Simulation summary

Compound & Space group & Theory & Result & lab value \\
\hline
CdI2-type MnI$_{2}$ & - & rVV10 & spin moment of Mn 4.39 μB & ordered moment 4.6 μB (trigonal, for Mn, 1.3 K) \\
YCu2 & Imma & r2SCAN & elastic constant C33 122 GPa; elastic constant C44 12.2 GPa; elastic constant C66 12.5 GPa & - \\